Simulation summary

| Formula | Space group | System | Method | Remark | Result |
|---|---|---|---|---|---|
| zircon-type HfSiO4 | - | +4.5% shear strain between [110] and [001] | r²SCAN | - | calculated direct band gap 6.362 eV |
| AlMgCu6 | Fm-3m | - | r²SCAN+D3(BJ)-ATM+SOC | - | density of electronic states g(E) within roughly 0.2 eV on either side of the Fermi level 0.287 states/eV per atom |
| AgNCO | Cmcm | -0.8% biaxial strain in the (010) plane | HSE06+D3 | doubtful: it relaxed to a cell whose proportions differ from the given one's by over 8% | calculated direct band gap 3.770 eV; E_strain 0.303 meV atom⁻¹; average in-plane normal stress (+ tensile, − compressive) -0.244 GPa |
| PdMoTa2 | Fm-3m | - | GGA-PBEsol | - | elastic tensor component C44 99.37 GPa; direction-averaged Drude plasma frequency 5.787 eV; mean ρ0 × λ over crystal directions 6.605 10⁻¹⁶ Ω m²; Poisson's ratio νH in the Hill approximation 0.369; speed of sound (longitudinal, polycrystalline) 4.749 km s⁻¹; transverse elastic wave velocity in the polycrystal 2.162 km s⁻¹ |
| Zn2AcPN4 | I-42m | +2.25% biaxial strain in the (100) plane | GGA-PBEsol | - | E_strain 8.386 meV atom⁻¹; average in-plane normal stress (+ tensile, − compressive) 4.656 GPa |
| CdSr2As2 | Cmc21 | - | SG4 | - | calculated E_gap 0.54 eV |
| GaCu4Zr | F-43m | - | LDA | doubtful: it includes the strain energy of another functional's geometry | E_f -0.16 eV atom⁻¹ |
| TlRb5C2O6F2 | Pm | - | GGA-PBEsol | doubtful: the cell and its end members may not have kept one structure | enthalpy of mixing ΔH_mix from the P63/m end members Tl3CO3F and Rb3CO3F -7.462 meV atom⁻¹ |
| V5Ge | Cmmm | - | PET-OMat-S (machine-learned potential) | - | K0 177 GPa |
| W3Si5Ge | C2 | - | GGA-PBEsol | - | transverse elastic wave velocity in the polycrystal 3.776 km s⁻¹; θD from the mean sound velocity 522.2 K |
| MgPtAl5 | P4/mmm | - | GGA-PBEsol | - | E_f -0.34 eV atom⁻¹ |
| Al3PdCa2 | R-3m | - | GGA-PBEsol | - | mean atomic volume 19.7 Å3/atom |